First-principles data

Task: estimate the r2SCAN+rVV10 result for the band of the Ge-Si stretch of SiH3 bonded to Ge (one mode per cell) at the reacting site after the step SiH4(g) → SiH3* + H* (at neighbouring atoms of two dimers in one row (bare Ge and bare Ge)) on clean (2 × 1) Si(001) surface (lateral cell size 2.4 nm²) (remark: not checked against measurements; the product may have lower forms).
Answer: infrared band strength per cell for out-of-plane polarisation 0.0 km/mol

Q: What does r2SCAN+rVV10 give for the band of the Si-O stretch of OH bonded to Hf and Si (one mode per cell) at the reacting site after the step O-HfI3* + H2O → O-HfI2(OH)* + HI (earlier: HfI4 binds at O-H and loses I as HI) on α-cristobalite SiO2(101) with 4.9 single silanols per nm² (1.6 nm² cell) (remark: not checked against measurements; the product may have lower forms; less sure, as it couples to atoms that were held)?
A: The infrared band strength per cell for out-of-plane polarisation is 36 km/mol.

Q: What does PBEsol give for the band of the symmetric Si-C stretch of CH3 bonded to Si (mixed with the antisymmetric Al-N stretch of N bonded to three Al and Si; the lower in wavenumber of 2 such; one mode per cell) at the reacting site after the step SiMe3(NMe2) → SiMe3* + NMe2* on AlN(101̄0) (bare) (lateral cell size 0.9 nm²) (remark: not checked against measurements; the product may have lower forms)?
A: The infrared band strength per cell for out-of-plane polarisation is 10 km/mol.

Q: What does r2SCAN+rVV10 give for the band of the Hf-O stretch of O bonded to Hf and Si (mixed with the skeletal bend at Si bonded to two C, N and O; one mode per cell) at the reacting site after the step O-H* + SiMe2(NMe2)2 → O-SiMe2(NMe2)* + HNMe2 on hydroxylated m-HfO₂(1̄11) (2.3 terminal OH and 2.3 μ-OH per nm²) (lateral cell size 1.3 nm²) (remark: not checked against measurements; the product may have lower forms; less sure, as it couples to atoms that were held)?
A: The infrared band strength per cell for out-of-plane polarisation is 30 km/mol.

Q: What does PBEsol give for the band of the symmetric Ru-F stretch of F bonded to three Ru (one mode per cell) at the reacting site after the step WF6 → WF5* + F* on pristine Ru(0001) (lateral cell size 1.0 nm²) (remark: not checked against measurements; the product may have lower forms)?
A: The infrared band strength per cell for out-of-plane polarisation is 4.8 km/mol.

Task: estimate the PBEsol result for the band of the rock of NH2 bonded to Hf and N (mixed with the twist of NH2 bonded to Hf and N; one mode per cell) at the reacting site after the step N-HfCl3* + N2H4 → N-HfCl2(NHNH2)* + HCl (earlier: HfCl4 binds at N-H and loses Cl as HCl) on β-Si3N4(0001) with 6.0 NH2 and 6.0 NH per nm² (1.5 nm² cell) (remark: not checked against measurements; the product may have lower forms; less sure, as it couples to atoms that were held).
Answer: infrared band strength per cell for out-of-plane polarisation 0.7 km/mol

Q: What does PBEsol give for the band of the Mo-O stretch of O bonded to C and three Mo (mixed with the skeletal bend at Mo bonded to 10 Mo and O; the lower in wavenumber of 2 such; one mode per cell) at the reacting site before the step OMe* → O* + CH3* (earlier: OMe is adsorbed alone) on pristine Mo(110) (lateral cell size 1.1 nm²) (remark: not checked against measurements)?
A: The infrared band strength per cell for out-of-plane polarisation is 0.1 km/mol.

Q: What does rev-vdW-DF2 give for the band of the rock of CH3 bonded to Sn (the higher in wavenumber of 2 such; 3 modes per cell) at the reacting site before the step O-SnMe3* + H2O → O-SnMe2(OH)* + CH4 (earlier: SnMe4 binds at O-H and loses Me as CH4) on amorphous InGaZnO₄ with 6.9 OH/nm² (lateral cell size 1.2 nm²) (remark: not checked against measurements; one small patch, and a learned potential made the glass)?
A: The infrared band strength per cell for out-of-plane polarisation is 23 km/mol.